Pt3B2 (space group R-3c, rhombohedral), nitrogen-on-boron substitution (N_{B}), 1 in every 16 substituted
functional: r²SCAN
lattice constant a: 5.918 Å
lattice parameter c: 12.18 Å
average of the 7 shortest interatomic distances from the doping site: 2.336 Å
volume change per atom: 0.329 %

Ca2Cu2Si (space group C2/c, monoclinic)
functional: r²SCAN
volume: 20 A^3/atom

HfTiMnRh, slab model of the (110) surface, ≈9 Å thick, Mn → Cu substitution at the outermost Mn sites
functional: HSE
calculated E_gap: 0.0 eV

ZrV2Te6 (space group C2/m), sheet, 2 layers
functional: r2SCAN+D3(BJ)
calculated E_gap: 0.0 eV

TaPtSSe3 (space group P3m1, trigonal), arsenic-on-selenium substitution (As_{Se}) (site 3 of 3), 1 in every 12 substituted
functional: MS1
remark: doubtful: it includes the strain energy of another functional's geometry
substitution energy: 0.8 eV

(010) TiTaAl4 surface (space group Cmcm, orthorhombic), film thickness 6.1 Å
functional: HSE
calculated E_gap: 0.0 eV

Cd6HgSe3Te4 (space group Imm2, orthorhombic), sulfur-on-tellurium substitution (S_{Te}) (site 1 of 4), 1 in every 8 substituted
functional: MACE-MPA-0 (machine-learned potential)
substitution energy: -0.2 eV

VGeSb (space group P4/nmm), (100) surface, 5.4 Å film
functional: HSE
calculated E_gap: 0.0 eV

tetragonal lead titanate (space group P4mm, tetragonal), iridium-on-lead substitution (Ir_{Pb}), 1 in every 8 substituted
functional: r2SCAN+rVV10
remark: doubtful: the run may have ended in a false, metastable or unconverged electronic or spin state
substitution energy: 4.2 eV

CdZn2Te3 (space group C2221), neutral Te vacancy (next to 2 Cd and 2 Zn), 24-atom cell
functional: HSE
calculated maximum bandgap in the neighbourhood of the Fermi energy: 2.009 eV
calculated HOMO-LUMO gap: 2.009 eV

(110) Cu2HfSe2Te surface (space group C2/m, monoclinic), film thickness 7.7 Å
functional: r2SCAN+rVV10
calculated minimum direct band gap: 1.369 eV

(110) NaCl-type radium oxide surface, film thickness 4.0 Å
functional: GGA-PBEsol
EA: 1.4 eV

(001) HfFeGe surface (space group P4/nmm, tetragonal), film thickness 18.7 Å
functional: N12
remark: doubtful: it includes the strain energy of another functional's geometry
γ_surf: 1.3 J/m^2

TiAuAl (space group I4mm, tetragonal)
functional: EAM (force field)
remark: doubtful: it relaxed to a cell whose proportions differ from the given one's by over 8%
volume: 18 A^3/atom

Pd3Te2 (space group Cmcm, orthorhombic)
functional: r²SCAN
volume: 20 A^3/atom

SrLaIr2Ga2 (space group P-3m1), (11-20) surface, 8.6 Å film
functional: GGA-PBEsol
average DOS within approximately ±0.2 eV of the Fermi level: 0.566 states/eV per atom